Relaxed structures from a DFT study of interstitial N near the interface of amorphous HfO2 on amorphous InGaZn4O7

They can include metastable forms and reference structures, such as a clean host or a free molecule. Learned potentials proposed many of the starting structures, and made any amorphous part.

A periodic cell (Ga11Hf40In11NO157Zn44, charge -2, net moment 1 μB), relaxed in r2SCAN:
264
Lattice="11 0 0 0 11 0 0 0 26.5684" pbc="T T T"
O 4.38 8.628 0.23
N 7.055 8.786 0.43
O 2.979 6.512 0.598
O 10.998 7.165 0.571
In 1.546 2.521 0.82
O 9.794 9.503 0.945
Zn 7.412 6.932 1.065
Zn 0.199 10.797 1.073
Zn 6.021 1.684 1.274
O 1.387 4.486 1.425
O 6.181 5.449 1.374
Zn 2.807 8.339 1.431
O 5.269 10.806 1.539
O 1.863 9.956 1.613
In 7.941 10.393 1.556
Zn 4.429 6.042 1.904
O 10.959 1.585 2.025
Zn 3.393 0.045 2.052
Zn 10.221 7.929 2.206
O 2.722 1.834 2.417
O 7.918 1.243 2.471
O 5.575 2.976 2.61
O 8.948 4.027 2.682
Zn 6.971 4.249 2.706
Ga 9.373 2.268 2.807
O 8.486 7.168 2.755
Zn 5.316 9.196 2.816
O 4.178 7.726 2.903
Zn 1.54 5.116 3.198
O 3.542 5.327 3.57
O 7.013 9.811 3.556
Zn 1.086 1.783 3.7
In 3.845 3.165 3.683
O 0.187 6.451 3.661
O 10.288 9.111 3.946
O 4.105 10.524 3.988
In 9.104 5.637 4.104
Zn 5.922 0.319 4.349
O 1.799 3.472 4.409
Zn 8.239 8.598 4.412
O 10.066 1.826 4.546
O 7.136 4.833 4.613
Ga 3.63 6.935 4.644
O 2.237 8.316 4.609
Zn 10.186 10.89 4.721
Ga 0.456 7.902 4.78
O 1.367 0.261 5.078
O 5.067 2.039 5.064
Ga 2.82 9.992 5.147
Zn 6.427 3.328 5.502
O 8.328 7.141 5.658
O 5.111 7.356 5.674
Zn 1.117 4.638 5.875
O 10.113 4.92 5.857
Zn 9.633 3.026 6.115
Zn 6.575 6.108 6.078
O 8.945 10.35 6.113
O 2.472 6.054 6.205
O 6.079 10.827 6.349
Ga 1.242 1.323 6.622
O 0.156 7.886 6.594
O 7.835 2.389 6.739
Zn 5.429 8.961 6.707
Zn 4.731 1.253 6.787
Ga 7.752 0.472 6.941
O 0.54 2.977 6.924
O 5.408 4.489 6.886
O 3.365 9.478 6.882
In 9.515 6.538 7.321
O 2.902 1.11 7.409
Zn 10.26 9.534 7.37
Zn 3.757 5.262 7.487
Zn 2.047 7.658 7.535
O 0.133 0.297 7.692
O 7.688 5.501 7.974
O 6.387 8.331 8.331
In 6.646 3.624 8.419
O 5.271 1.999 8.517
Ga 2.71 10.452 8.464
Zn 0.688 3.874 8.71
O 10.737 5.558 8.739
O 7.732 0.254 8.759
O 3.513 6.891 8.82
O 9.451 8.38 8.761
O 1.493 9.093 8.827
O 2.65 4.142 8.88
Zn 3.357 2.35 9.204
Ga 0.266 0.927 9.431
Zn 4.668 8.353 9.415
Zn 5.785 0.524 9.638
In 6.762 6.448 9.585
O 4.228 10.244 9.605
O 2.069 0.774 9.833
O 10.7 2.6 9.807
In 7.746 9.329 9.797
O 5.367 4.895 10.042
In 10.985 8.952 10.317
Zn 8.299 1.345 10.44
O 7.39 3.108 10.427
In 3.311 5.516 10.447
O 10.135 10.895 10.404
Ga 10.309 5.917 10.464
O 6.072 7.997 10.841
O 8.455 6.131 10.876
O 4.081 2.107 11.055
O 0.568 7.109 11.076
O 6.94 10.979 11.119
Zn 5.585 3.359 11.368
O 8.971 8.873 11.51
In 3.341 10.99 11.533
Zn 8.426 4.277 11.632
O 10.424 4.553 11.729
Zn 10.766 2.624 11.767
O 1.594 9.795 11.928
O 2.285 4.606 12.076
O 3.728 6.895 12.106
Zn 2.079 7.954 12.183
O 9.089 1.6 12.324
Zn 9.422 10.627 12.269
Zn 2.73 2.675 12.389
Zn 8.311 7.392 12.537
Ga 5.187 7.962 12.545
O 4.729 9.748 12.591
O 1.012 1.816 12.968
Zn 6.392 10.795 12.966
Zn 0.569 5.454 13.073
O 5.133 4.021 13.177
O 6.558 7.062 13.418
O 3.708 0.938 13.474
O 8.161 4.115 13.552
Zn 3.472 5.126 13.619
Zn 1.045 10.863 13.693
O 6.531 1.631 13.809
O 1.388 7.125 13.784
Ga 8.264 2.283 13.884
O 9.546 6.674 13.876
O 10.203 9.975 13.916
Zn 6.465 5.121 13.952
O 7.164 9.62 14.329
O 2.924 3.208 14.385
Zn 10.743 8.121 14.358
O 10.909 4.265 14.625
Zn 4.072 10.268 14.607
Hf 4.784 2.256 14.688
O 4.519 8.231 14.748
O 2.172 9.724 14.879
Hf 1.11 2.687 14.984
O 9.313 1.544 15.21
Hf 9.244 5.255 15.311
O 3.086 5.76 15.439
Hf 2.582 7.723 15.431
Hf 8.757 10.318 15.432
O 0.974 0.851 15.607
O 7.223 5.911 15.599
Hf 6.501 7.876 15.555
O 4.75 0.706 16.032
O 5.044 3.774 16.056
O 8.462 8.355 16.149
O 8.141 3.76 16.204
O 0.645 7.93 16.171
O 7.537 0.463 16.592
O 10.264 9.984 16.694
O 1.789 3.319 16.805
Hf 1.314 10.272 16.887
O 5.352 6.605 17.026
Hf 3.328 4.662 17.145
O 9.757 6.02 17.068
O 5.873 9.123 17.061
Hf 8.704 2.103 17.236
O 2.916 8.808 17.171
Hf 6.563 4.744 17.363
Hf 10.13 7.989 17.527
Hf 5.814 0.093 17.686
O 1.896 0.714 18.11
O 10.192 3.523 18.075
Hf 4.441 7.944 18.218
O 10.109 1.035 18.316
O 7.215 2.891 18.341
O 2.928 6.274 18.319
Hf 0.856 2.327 18.53
O 4.847 4.326 18.501
O 7.646 5.822 18.703
O 0.458 9.288 18.67
O 8.772 8.699 18.956
O 4.646 9.935 18.976
O 7.415 0.312 19.067
O 5.053 1.548 19.212
O 2.248 3.859 19.195
Hf 9.517 5.146 19.185
O 0.121 6.69 19.182
Hf 9.275 10.661 19.616
O 5.604 7.468 19.866
Hf 4.141 3.31 20.097
Hf 1.722 5.701 20.11
Hf 7.156 2.057 20.339
Hf 7.621 7.774 20.348
O 8.575 3.693 20.427
O 0.544 2.067 20.526
Hf 1.1 8.923 20.479
Hf 4.305 0.065 20.555
O 2.672 7.592 20.611
O 2.349 10.454 20.642
O 10.857 4.698 20.789
O 8.928 1.204 20.868
O 8.904 6.449 20.932
O 5.849 3.487 21.121
O 10.784 10.414 21.071
O 3.277 1.779 21.158
O 3.445 4.974 21.219
O 8.268 9.57 21.309
O 6.1 0.584 21.466
Hf 9.949 2.84 21.62
Hf 4.649 7.415 21.716
O 4.671 9.497 21.835
Hf 1.521 0.876 21.904
O 10.928 7.974 22.009
O 6.673 8.004 22.241
O 1.318 5.92 22.346
Hf 10.055 5.999 22.559
O 7.766 2.55 22.708
O 5.553 5.901 22.696
Hf 6.472 10.098 22.736
O 1.567 3.145 22.915
Hf 9.868 9.839 22.887
O 10.77 1.198 23.025
Hf 6.47 4.132 23.011
O 1.423 9.745 22.979
Hf 2.812 4.598 23.146
O 10.146 4.032 23.302
O 3.442 7.4 23.306
O 8.072 5.538 23.356
Hf 1.454 7.701 23.485
O 4.534 3.462 23.626
O 8.231 10.829 23.619
O 2.539 0.877 23.703
O 8.937 8.07 23.677
O 5.689 0.516 24.241
Hf 7.098 7.166 24.234
O 5.559 8.733 24.435
O 10.957 6.713 24.526
Hf 7.745 1.556 24.648
Hf 0.329 2.582 24.571
O 2.48 5.727 24.815
O 10.728 9.629 24.789
Hf 4.025 1.867 24.863
O 7.118 3.593 24.998
Hf 1.805 10.461 24.963
Zn 8.979 4.542 25.164
O 9.466 2.102 25.253
O 5.613 6.135 25.344
O 2.155 8.481 25.274
Hf 3.967 7.298 25.38
O 2.304 2.938 25.469
Hf 9.749 8.108 25.726
O 7.776 8.867 25.697
O 10.904 4.19 25.808
O 3.613 0.05 25.865
O 8.421 6.404 25.871
O 0.805 0.902 26.028
Hf 5.551 10.126 26.039
Zn 5.831 4.387 26.293
O 7.127 0.607 26.414
O 4.963 2.643 26.422
Hf 1.122 5.704 26.385

A periodic cell (Ga11Hf40In11NO157Zn44, charge -2, net moment 1 μB), relaxed in r2SCAN:
264
Lattice="11 0 0 0 11 0 0 0 26.5684" pbc="T T T"
O 4.428 8.612 0.099
O 3.005 6.491 0.601
O 0.006 7.099 0.585
In 1.425 2.593 0.835
O 6.72 9.041 1.017
O 9.738 9.5 0.957
Zn 0.124 10.825 1.05
O 6.138 5.529 1.348
Zn 7.236 7.154 1.304
O 1.89 10.007 1.294
Zn 5.909 1.809 1.435
Zn 2.881 8.393 1.367
O 5.132 0.027 1.498
O 1.372 4.554 1.475
In 8.011 10.528 1.617
O 10.834 1.621 2.021
Zn 4.388 6.02 1.961
Zn 3.293 0.111 2.097
Zn 10.133 7.922 2.188
O 7.788 1.472 2.309
O 2.586 1.891 2.466
O 5.386 3.221 2.62
Zn 5.475 9.25 2.579
O 8.879 4.159 2.703
Zn 6.896 4.366 2.729
Ga 9.278 2.393 2.791
O 4.212 7.834 2.846
O 8.396 7.307 2.887
Zn 1.441 5.22 3.234
O 3.436 5.45 3.621
O 7.03 10.02 3.634
Zn 0.962 1.869 3.716
In 3.699 3.239 3.743
O 0.081 6.54 3.667
O 10.251 9.209 3.941
O 3.982 10.589 3.968
In 9.015 5.734 4.169
Zn 5.767 0.308 4.402
O 1.68 3.562 4.438
O 9.939 1.9 4.526
Zn 8.188 8.736 4.51
O 7.06 4.906 4.646
Ga 3.62 7.091 4.573
O 2.177 8.381 4.572
Zn 10.121 10.968 4.735
Ga 0.389 7.986 4.782
O 1.274 0.332 5.088
O 4.98 2.09 5.064
Ga 2.739 10.06 5.158
Zn 6.331 3.388 5.5
O 8.244 7.228 5.724
O 5.04 7.421 5.692
Zn 1.028 4.712 5.932
O 10.028 4.981 5.891
Zn 9.544 3.085 6.124
Zn 6.504 6.173 6.124
O 8.878 10.404 6.122
O 2.353 6.109 6.29
O 5.986 10.872 6.402
Ga 1.174 1.372 6.646
O 0.081 7.954 6.591
O 7.75 2.437 6.741
Zn 4.657 1.326 6.801
Zn 5.352 9.008 6.753
Ga 7.672 0.521 6.946
O 0.444 3.013 6.936
O 5.341 4.539 6.903
O 3.291 9.53 6.878
O 2.835 1.157 7.427
In 9.454 6.594 7.357
Zn 10.188 9.582 7.379
Zn 3.684 5.308 7.486
Zn 1.97 7.667 7.563
O 0.094 0.315 7.712
O 7.632 5.535 8.001
In 6.591 3.662 8.428
O 6.337 8.356 8.355
O 5.222 2.038 8.531
Ga 2.66 10.476 8.472
Zn 0.633 3.901 8.727
O 7.696 0.285 8.762
O 10.692 5.593 8.755
O 9.405 8.411 8.773
O 1.462 9.101 8.849
O 2.594 4.157 8.898
O 3.479 6.914 8.858
Zn 3.306 2.372 9.227
Ga 0.231 0.941 9.45
Zn 4.628 8.37 9.454
Zn 5.747 0.55 9.63
In 6.723 6.465 9.628
O 4.192 10.266 9.603
O 10.658 2.612 9.821
In 7.701 9.351 9.809
O 2.031 0.785 9.852
O 5.335 4.901 10.058
In 10.951 8.954 10.327
Zn 8.267 1.367 10.437
O 7.365 3.128 10.431
O 10.104 10.893 10.404
In 3.281 5.521 10.457
Ga 10.278 5.928 10.488
O 8.427 6.136 10.904
O 6.037 8.01 10.873
O 4.061 2.105 11.063
O 0.537 7.12 11.102
O 6.902 10.996 11.112
Zn 5.566 3.359 11.37
O 8.932 8.876 11.517
In 3.327 10.99 11.538
Zn 8.406 4.279 11.65
O 10.408 4.559 11.742
Zn 10.752 2.633 11.779
O 1.586 9.794 11.939
O 2.267 4.604 12.086
O 3.711 6.881 12.132
Zn 2.068 7.954 12.192
O 9.073 1.603 12.315
Zn 9.402 10.634 12.26
Zn 2.719 2.677 12.394
Zn 8.3 7.396 12.566
Ga 5.165 7.95 12.59
O 4.708 9.741 12.606
O 1.002 1.819 12.97
Zn 6.38 10.779 12.957
Zn 0.566 5.451 13.081
O 5.135 4.007 13.179
O 6.546 7.025 13.433
O 3.694 0.929 13.478
O 8.174 4.106 13.576
Zn 3.482 5.128 13.609
Zn 1.048 10.854 13.695
O 6.534 1.613 13.805
O 1.39 7.119 13.797
Ga 8.265 2.275 13.887
O 9.547 6.665 13.898
O 10.207 9.966 13.884
Zn 6.473 5.084 13.98
Zn 10.75 8.121 14.35
O 7.163 9.582 14.294
O 2.932 3.204 14.387
O 10.924 4.268 14.642
Zn 4.076 10.255 14.614
Hf 4.788 2.23 14.68
O 4.519 8.204 14.742
O 2.182 9.707 14.892
Hf 1.119 2.682 14.982
O 9.324 1.521 15.193
Hf 9.272 5.253 15.35
O 3.103 5.745 15.436
Hf 2.583 7.702 15.446
Hf 8.744 10.31 15.383
O 0.99 0.841 15.596
O 7.256 5.881 15.618
Hf 6.503 7.834 15.551
O 4.762 0.682 16.03
O 5.083 3.755 16.034
O 8.467 8.334 16.124
O 8.192 3.74 16.227
O 0.651 7.917 16.177
O 7.535 0.45 16.547
O 10.264 9.974 16.613
O 1.819 3.291 16.799
Hf 1.316 10.272 16.874
O 5.379 6.569 17.02
O 5.873 9.095 17.029
Hf 3.368 4.615 17.121
O 9.807 6.016 17.13
Hf 8.73 2.054 17.235
O 2.9 8.776 17.207
Hf 6.593 4.692 17.374
Hf 10.109 8.019 17.488
Hf 5.844 0.06 17.68
O 1.946 0.688 18.097
O 10.246 3.495 18.06
Hf 4.463 7.906 18.216
O 10.159 1.006 18.284
O 7.236 2.842 18.33
O 2.978 6.218 18.299
Hf 0.895 2.292 18.53
O 4.875 4.249 18.485
O 7.669 5.766 18.727
O 0.33 9.4 18.655
O 8.745 8.678 18.908
O 7.5 0.276 19.014
O 4.714 9.871 18.982
O 5.084 1.463 19.202
O 2.299 3.789 19.187
Hf 9.546 5.096 19.192
O 0.312 6.845 19.277
Hf 9.373 10.599 19.587
O 5.655 7.417 19.83
Hf 4.181 3.204 20.071
Hf 1.828 5.654 20.093
Hf 7.216 1.965 20.331
Hf 7.672 7.71 20.317
O 8.653 3.633 20.377
Hf 1.085 8.761 20.368
O 0.613 2.001 20.532
O 2.781 7.558 20.581
O 2.401 10.292 20.636
Hf 4.363 10.962 20.58
O 9.011 1.133 20.831
O 10.933 4.678 20.765
O 9.061 6.461 20.836
O 5.901 3.404 21.066
O 3.54 4.926 21.139
O 10.878 10.329 21.068
O 3.324 1.659 21.188
O 8.338 9.502 21.297
O 6.175 0.51 21.441
Hf 9.997 2.763 21.62
Hf 4.701 7.356 21.671
Hf 1.567 0.726 21.874
O 4.758 9.44 21.883
O 0.01 7.956 22.026
O 6.718 7.902 22.187
O 1.466 5.929 22.286
Hf 10.178 5.925 22.482
O 7.864 2.494 22.633
O 5.506 5.794 22.642
Hf 6.618 9.999 22.723
O 1.704 3.229 22.94
Hf 6.563 4.072 22.925
Hf 9.957 9.818 22.902
O 10.819 1.177 22.96
Hf 2.997 4.614 23.104
O 8.119 5.472 23.061
O 1.496 9.746 23.078
O 10.252 4 23.274
O 3.605 7.478 23.371
Hf 1.583 7.693 23.448
O 4.618 3.388 23.586
O 8.327 10.834 23.577
O 8.969 8.123 23.698
O 2.344 0.97 23.818
O 5.775 0.566 24.232
Hf 7.209 7.027 24.154
Hf 0.564 2.459 24.506
O 0.089 6.672 24.459
O 6.103 8.872 24.501
Hf 7.781 1.492 24.636
O 2.569 5.674 24.795
O 10.724 9.688 24.844
Hf 4.085 1.861 24.864
O 7.199 3.575 24.914
O 9.552 2.127 25.142
Zn 9.171 4.157 25.063
Hf 1.83 10.409 25.091
O 5.636 6.066 25.237
O 2.122 8.377 25.31
Hf 3.992 7.176 25.41
O 8.699 6.149 25.473
O 2.453 2.895 25.589
Hf 9.905 8.009 25.657
O 3.699 10.991 25.734
O 0.11 4.058 25.807
O 0.815 0.915 26.067
N 8.018 7.324 26.135
Hf 5.605 10.175 26.066
O 7.333 0.383 26.316
Zn 5.947 4.394 26.257
O 5.159 2.598 26.367
Hf 1.182 5.685 26.363

A periodic cell (Ga11Hf40In11NO157Zn44, charge -1), relaxed in r2SCAN:
264
Lattice="11 0 0 0 11 0 0 0 26.5684" pbc="T T T"
O 4.409 8.631 0.095
O 10.924 7.146 0.562
O 2.894 6.53 0.661
In 1.525 2.558 0.804
O 6.937 4.693 0.776
O 6.789 9.084 0.917
O 9.743 9.555 0.888
Zn 0.164 10.854 1.064
Zn 7.365 7.249 1.198
Zn 5.936 1.906 1.41
Zn 2.873 8.429 1.405
O 1.889 10.032 1.431
O 5.181 0.059 1.474
O 1.307 4.507 1.458
N 6.28 5.769 1.628
In 8.02 10.604 1.568
Zn 4.429 6.037 1.89
O 10.91 1.63 2.02
Zn 3.353 0.131 2.122
O 7.866 1.535 2.244
Zn 10.244 8.021 2.212
O 2.657 1.926 2.458
Zn 5.559 9.259 2.509
Ga 9.358 2.425 2.78
O 5.49 3.172 2.765
O 9.033 4.185 2.83
Zn 6.992 4.379 2.816
O 4.264 7.889 2.799
O 8.517 7.429 2.87
Zn 1.476 5.219 3.213
O 3.442 5.508 3.616
O 7.073 10.068 3.585
Zn 1.023 1.886 3.709
O 0.163 6.569 3.675
In 3.745 3.281 3.76
O 10.38 9.249 3.939
O 4.032 10.594 3.961
In 9.061 5.814 4.156
Zn 5.794 0.333 4.39
O 1.73 3.574 4.446
O 9.992 1.898 4.525
Ga 3.74 7.169 4.476
Zn 8.235 8.775 4.466
O 2.265 8.384 4.65
Zn 10.185 10.986 4.727
O 7.191 4.854 4.782
Ga 0.471 7.992 4.806
O 1.345 0.366 5.1
O 4.954 2.076 5.124
Ga 2.799 10.094 5.171
Zn 6.314 3.363 5.493
O 8.263 7.28 5.714
O 5.078 7.423 5.695
Zn 1.014 4.694 5.937
O 10.044 5.014 5.895
Zn 9.526 3.126 6.064
Zn 6.538 6.165 6.123
O 8.919 10.431 6.104
O 6.047 10.873 6.382
O 2.268 6.048 6.451
O 0.081 7.966 6.596
Ga 1.193 1.39 6.657
Zn 5.395 9.018 6.75
Zn 4.663 1.256 6.831
O 7.773 2.439 6.76
Ga 7.711 0.533 6.946
O 0.421 3.006 6.94
O 5.343 4.538 6.922
O 3.411 9.669 6.883
In 9.459 6.6 7.34
Zn 10.19 9.586 7.364
O 2.837 1.222 7.482
Zn 3.69 5.285 7.5
O 0.157 0.282 7.723
Zn 1.882 7.544 7.674
O 7.638 5.544 8.007
In 6.606 3.658 8.414
O 6.351 8.36 8.364
O 5.256 2.025 8.537
Ga 2.674 10.479 8.473
Zn 0.641 3.911 8.717
O 10.708 5.613 8.749
O 7.728 0.275 8.76
O 9.421 8.416 8.77
O 2.596 4.146 8.946
O 3.514 6.902 8.901
O 1.512 9.068 8.855
Zn 3.324 2.366 9.227
Ga 0.248 0.941 9.45
Zn 4.633 8.38 9.459
Zn 5.762 0.553 9.649
In 6.719 6.468 9.625
O 4.207 10.272 9.617
O 10.673 2.61 9.814
In 7.72 9.35 9.805
O 2.037 0.758 9.877
O 5.358 4.892 10.068
In 10.971 8.963 10.319
Zn 8.29 1.363 10.419
O 7.383 3.122 10.413
O 10.117 10.892 10.399
In 3.308 5.505 10.477
Ga 10.279 5.936 10.48
O 8.429 6.136 10.893
O 6.05 8.008 10.876
O 4.078 2.1 11.058
O 0.54 7.125 11.089
O 6.924 10.99 11.11
Zn 5.586 3.346 11.368
O 8.944 8.874 11.51
In 3.323 10.985 11.538
Zn 8.415 4.278 11.634
O 10.414 4.56 11.726
Zn 10.765 2.636 11.772
O 1.583 9.782 11.937
O 2.276 4.598 12.096
O 3.716 6.878 12.137
Zn 2.071 7.945 12.181
O 9.083 1.605 12.298
Zn 9.407 10.634 12.252
Zn 2.735 2.671 12.394
Zn 8.296 7.397 12.553
Ga 5.167 7.951 12.589
O 4.708 9.742 12.598
Zn 6.378 10.779 12.949
O 1.011 1.82 12.968
Zn 0.571 5.442 13.071
O 5.137 4.005 13.173
O 6.547 7.021 13.425
O 3.693 0.936 13.468
O 8.172 4.104 13.557
Zn 3.483 5.124 13.623
Zn 1.042 10.861 13.689
O 6.53 1.615 13.783
O 1.383 7.112 13.783
Ga 8.262 2.272 13.864
O 9.542 6.661 13.881
O 10.206 9.969 13.88
Zn 6.473 5.083 13.975
Zn 10.741 8.118 14.327
O 7.159 9.577 14.281
O 2.942 3.206 14.389
O 10.924 4.26 14.628
Zn 4.074 10.261 14.607
Hf 4.792 2.236 14.677
O 4.516 8.203 14.725
O 2.179 9.722 14.883
Hf 1.129 2.686 14.981
O 9.309 1.517 15.175
Hf 9.269 5.246 15.328
O 3.096 5.752 15.447
Hf 2.576 7.71 15.419
Hf 8.736 10.313 15.371
Hf 6.504 7.832 15.533
O 0.969 0.851 15.602
O 7.252 5.88 15.612
O 4.755 0.679 16.013
O 5.085 3.759 16.04
O 8.461 8.33 16.108
O 8.182 3.743 16.214
O 0.643 7.933 16.153
O 7.522 0.452 16.531
O 10.238 9.979 16.624
O 1.832 3.301 16.802
Hf 1.3 10.263 16.863
O 5.366 6.552 17.013
O 5.869 9.088 17.012
Hf 3.373 4.634 17.135
O 9.808 6.007 17.104
Hf 8.722 2.056 17.21
O 2.893 8.76 17.189
Hf 6.591 4.694 17.372
Hf 10.096 8.005 17.463
Hf 5.831 0.058 17.664
O 10.241 3.502 18.037
O 1.941 0.676 18.082
Hf 4.461 7.905 18.191
O 10.148 1.009 18.265
O 7.217 2.829 18.307
O 2.965 6.222 18.34
Hf 0.889 2.283 18.498
O 4.874 4.256 18.501
O 0.33 9.362 18.638
O 7.678 5.793 18.73
O 8.744 8.62 18.908
O 7.477 0.249 18.993
O 4.707 9.859 18.962
O 5.056 1.463 19.187
O 2.295 3.788 19.207
Hf 9.567 5.096 19.174
O 0.253 6.803 19.297
Hf 9.35 10.573 19.543
O 5.613 7.395 19.835
Hf 4.159 3.2 20.076
Hf 1.807 5.638 20.112
Hf 7.205 1.953 20.302
O 8.646 3.618 20.321
Hf 7.644 7.656 20.296
Hf 1.056 8.75 20.377
O 0.603 1.975 20.489
O 2.373 10.288 20.585
Hf 4.332 10.947 20.553
O 10.931 4.653 20.732
O 2.714 7.531 20.663
O 8.993 1.098 20.792
O 8.938 6.357 20.968
O 10.855 10.315 21.035
O 5.882 3.386 21.058
O 3.312 1.647 21.176
O 3.532 4.949 21.218
O 8.327 9.481 21.256
O 6.143 0.497 21.411
Hf 9.982 2.739 21.556
Hf 4.674 7.334 21.68
Hf 1.543 0.719 21.832
O 4.698 9.411 21.871
O 10.957 7.938 22.036
O 6.695 7.949 22.167
O 1.376 5.888 22.34
O 7.882 2.513 22.541
Hf 10.172 5.898 22.521
O 5.74 5.849 22.624
Hf 6.582 9.997 22.684
Hf 9.896 9.816 22.838
O 10.8 1.142 22.934
O 1.664 3.171 22.876
Hf 6.531 4.032 22.9
O 1.534 9.697 23.017
O 10.265 3.937 23.201
Hf 2.88 4.591 23.16
O 3.578 7.319 23.384
O 8.255 5.45 23.524
Hf 1.546 7.675 23.455
O 8.278 10.837 23.507
O 4.589 3.446 23.569
O 8.877 8.192 23.728
O 2.348 0.942 23.758
Hf 7.097 7.074 24.131
O 5.713 0.582 24.193
Hf 0.479 2.476 24.477
O 10.952 6.726 24.494
O 6.091 8.904 24.495
Hf 7.754 1.459 24.586
Hf 4.029 1.82 24.78
O 7.073 3.422 24.801
O 2.434 5.679 24.848
O 10.71 9.731 24.767
Zn 9.061 4.127 24.955
Hf 1.794 10.419 25.011
O 9.505 2.119 25.105
O 5.556 6.085 25.234
O 2.1 8.402 25.287
O 2.363 2.946 25.472
Hf 3.895 7.154 25.487
O 10.953 4.124 25.737
Hf 9.839 8.129 25.662
O 3.64 10.991 25.723
O 8.136 7.154 25.936
O 0.812 0.925 26.037
Zn 5.723 4.252 25.993
Hf 5.566 10.212 26.058
O 7.299 0.423 26.267
O 4.94 2.521 26.385
Hf 1.055 5.675 26.397
